Computed values

SrRuN2 (strontium ruthenium nitride) (P4/nmm) (constrained to the SrSnN2 lattice) was studied in PBEsol, where its theoretical band gap equals 0.00 eV. Pb5Ge2Si5 (Pmm2) was studied in MS2, where its density of states within about 0.4 eV of the Fermi level equals 0.155 states/eV per atom. the Al-Cu compound AlCu (C2/m) was studied in r2SCAN, where its density of states within about 0.2 eV of the Fermi level equals 0.279 states/eV per atom and its mean Fermi velocity equals 10.16 10⁵ m/s. Within PBE, Mo4IrPt2Ag (Pmm2) (-0.75% biaxial strain in the (001) plane) is found to have a volume of 15.3 Å³/atom. Ba2ZrSnO6 (barium zirconium tin oxide) (Fm-3m) was studied in r2SCAN (remark: doubtful: two programs disagree under PBEsol), where its lowest optical phonon at the zone centre (negative if imaginary) equals 82.32 cm⁻¹. Within PBEsol, Pb3Si3WO12 (R3) (constrained to the Pb3Ge3WO12 lattice) is found to have a mean distance to the nearest neighbour of 1.785 Å and a mean distance from the Si site to its 4 nearest neighbours of 1.646 Å. FeZn5Te6 (iron zinc telluride) (P3m1) was studied in PET-OMat-S (machine-learned potential) (remark: without LO-TO splitting), where its highest zone-center phonon frequency equals 190 cm-1. Within PBEsol, TiO2 (titanium oxide) (P4_2/nmc) is found to have a lowest optical phonon at the zone centre (negative if imaginary) of -101.9 cm⁻¹, a mean electronic relative permittivity of 8.083, a long-wavelength refractive index (mean over directions) of 2.843 and a birefringence (extraordinary less ordinary index) of -0.446. Experimentally, TiO2 (anatase, I41/amd) has a refractive index of 2.6 (at 589 nm, natural mineral). Experimentally, TiO2 (phase not stated) has a size of the birefringence of 0.287 (single crystal). Experimentally, TiO2 (rutile, P42/mnm) has an electronic permittivity of 7.37 (weighted mean over directions).